Bi3S4 (R-3m), Se substitutional on S (3-fold site), 1 in 16 by rVV10 → density of states within about 0.4 eV of the Fermi energy 0.358 states/eV per atom
La3Ga3Al (P-1) by DFT-PBEsol → density of states within about 0.4 eV of the Fermi energy 0.635 states/eV per atom
Ti3IrO (I4/mcm), Fe substitutional on Ir, 1 in 8 by hybrid DFT (HSE06) → density of states within about 0.4 eV of the Fermi energy 0.426 states/eV per atom
LaRuGe (P4/nmm), neutral Ru monovacancy, 24-atom cell by DFT (LDA) → density of states within about 0.4 eV of the Fermi energy 0.773 states/eV per atom